SrCdGe [P63/mmc] (no spin) was studied in r2SCAN, where its bulk modulus B$_0$ equals 44 GPa.
Within r2SCAN, YbAuSb [F$\bar{4}$3m] is found to have a bulk modulus B$_0$ of 71 GPa.
Within PBE, WCr$_2$MnB$_4$ [Imm2] is found to have a bulk modulus B$_0$ of 297 GPa.
Within PBE, Nb5VSn2 [P-4m2] (no spin) is found to have a bulk modulus B$_0$ of 162 GPa.
Within r2SCAN, GdIrAgH$_6$ [F$\bar{4}$3m] is found to have a bulk modulus B$_0$ of 78 GPa.
Within r2SCAN, TiC [P63/mmc] is found to have a bulk modulus B$_0$ of 252 GPa. Experiment gives TiC (rock-salt, Fm-3m) a bulk modulus of 242.2 GPa.
CuMnO$_2$(OH)$_2$ [Pm] was studied in r2SCAN+rVV10, where its bulk modulus B$_0$ equals 126 GPa.
Within r2SCAN, NbCoP [P6$_3$/mmc] is found to have a bulk modulus B$_0$ of 228 GPa.
RbMoS$_2$ [P$\bar{1}$] was studied in r2SCAN+rVV10, where its bulk modulus B$_0$ equals 78 GPa.
Within r2SCAN, NbNiP [P$\bar{6}$2m] is found to have a bulk modulus B$_0$ of 223 GPa.
InAsF$_6$ [R$\bar{3}$] was studied in r2SCAN+rVV10, where its bulk modulus B$_0$ equals 25 GPa.
Th$_2$Zn [I4/mcm] was studied in r2SCAN, where its bulk modulus B$_0$ equals 69 GPa.
Within r2SCAN, C14 TiCr$_2$ is found to have a bulk modulus B$_0$ of 211 GPa. Measurements on it find a bulk modulus of 159 GPa (C14).
Within r2SCAN, LuNiP [P6$_3$/mmc] is found to have a bulk modulus B$_0$ of 140 GPa.
Ca3Al2Si2B12 [I4/mmm] was studied in r2SCAN, where its bulk modulus B$_0$ equals 126 GPa.
ErMoB4 [Cmmm] was studied in PBE, where its bulk modulus B$_0$ equals 220 GPa.